First-principles data

formula & symmetry & system & method & mean atomic volume [Å^3/atom] \\
\hline
YAlO2S & P4mm & -1.2% biaxial strain in the (001) plane & PBEsol & 14.2 \\
Cu3O4Sr & P4/mmm, no. 123 & - & MACE-MPA-0 (machine-learned potential) & 13.8 \\